Calculated properties

Q: What does DFT (r2SCAN) give for Ru2FeTa in Fm-3m, cubic?
A: The cell volume per atom is 14.5 A^3/atom.

Q: What does r²SCAN+D3(BJ) give for GaNbSe2Te2 in P-6m2, hexagonal?
A: The cell volume per atom is 24.0 A^3/atom.

Task: estimate the EAM (force field) result for ordered W0.5Mo0.5 in Cmme, orthorhombic (-1.5% biaxial strain parallel to (001)).
Answer: cell volume per atom 15.5 A^3/atom

Task: estimate the PET-OMAD-S (machine-learned potential) result for TiTaMo4 in P2/m (-0.75% biaxial strain in the (001) plane).
Answer: cell volume per atom 15.5 A^3/atom